bare Ru(0001) slab, chlorotrimethylsilane adsorbed, 1.01 nm² cell | RPBE//r2SCAN+rVV10 (remark: not checked against measurements) | adsorption energy for molecular (undissociated) adsorption, negative if favorable 0.34 eV
Y on the Hf sublattice paired with a missing O atom at the 180° ferroelectric domain wall on (010) in polar orthorhombic (Pca2₁) Hf₀.₅Zr₀.₅O₂, with the tetragonal pattern reversed and the polar layers in register, which is locally Pbca, cations ordered in planes that alternate along c, charge +1, defect at (0, 0, 0) and (-0.25, -0.25, -0.25) of the non-polar parent's cell, 3-fold O site, one defect per 53 Å² of wall, wall moving with oxygen crossing the cation plane | r2SCAN on r2SCAN+rVV10 geometries (remark: not checked against measurements) | activation energy for motion of an equal area of pristine domain wall 0.774 eV
uncovered GaN (10-10) crystal face, etch step HF(g) → F (on 1 Ga) + H (on 1 N) (HF splitting its H-F bond, starting over Ga and N), 0.99 nm² cell | r2SCAN+rVV10 (remark: not checked against measurements; no saddle was found) | E_act (measured from the beginning of the reaction pathway) 0.00 eV
ZrO₂:Y (Pca2₁, 6.25% cation-site substitution, 1.56% of O sites vacant for charge balance), (111) film at 0% biaxial strain, one quasi-random Zr30Y2O63 cell, single domain, axis 1 the long one and 3 along the polarization as counted from fluorite | DFT (LDA) (remark: not checked against measurements) | stiffness matrix element C11 380 GPa | stiffness matrix element C22 383 GPa | stiffness matrix element C33 373 GPa | stiffness matrix element C23 133 GPa | stiffness matrix element C13 130 GPa | stiffness matrix element C12 163 GPa
C at an interstitial site of the asymmetric (1 -5 5)/(-7 -1 1) grain boundary (Σ17, 61.9°) in fluorite CoSi₂, site ranked 3 of 107 from the most stable by a learned potential, 0.99 solute atoms per nm² | DFT-PBEsol (remark: not checked against measurements; may depend on the cell's size) | E(segregated) − E(most stable site in bulk CoSi₂) -0.82 eV
single oxygen vacancy with an added SH unit near the amorphous HfO₂/amorphous In₂O₃ heterointerface, 0.6 Å into the amorphous In2O3 from interface 1 | DFT-r2SCAN (remark: one site in one model; a metastable level in HSE06; the glass itself may hold the carrier; the passivant doesn't stay bonded at the defect; the same calculation in HSE06 missed its lab check) | defect level (+2/+1) above EV of a-In₂O₃ 0.25 eV
a-Si₃N₄ surface bearing 4.3 NH₂ groups and 4.3 NH groups per nm², reaction N-[C3H7Cl2Si]* + HfCl4 → N-HfCl3* + [C3H7Cl2Si]Cl at a full inhibitor layer of trichloro(propyl)silane (bound by Si(nPr)Cl3 + H* → SiC3H7Cl2* + HCl; 2.6 per nm²), less one molecule per cell,, 1.16 nm² cell, gas at 10 Pa | transition-state theory on r2SCAN+rVV10 (remark: not checked against measurements; an unconfirmed saddle; its edge-sharing tetrahedra may be unusually reactive; one patch of a glass that a learned potential made; the slab has a lower form; with estimated vibrations) | log10 of the net rate per site in s⁻¹ at 150 °C, ignoring competing reactions -13.5 | log10 of the net rate per site in s⁻¹ at 250 °C, ignoring competing reactions -11.3 | log10 of the net rate per site in s⁻¹ at 350 °C, ignoring competing reactions -9.7
3C-SiC [F-43m], Ni_Si defect, charge -1, 3 unpaired electrons, no free-carrier scattering | HSE06 (partly with r2SCAN force constants) + T-matrix and Boltzmann transport (remark: the same calculation in r2SCAN missed its lab check on dopants that give free carriers; the defect's scattering is probably a little low; leaves out scattering by the defect's spin or reorientation; may not be converged in the phonon mesh; from a small supercell, whose images affect the defect strongly) | critical defect concentration for a 10% drop in κL at 300 K 4.3e+18 cm⁻³ | critical defect concentration for a 50% drop in κL at 300 K 9.5e+19 cm⁻³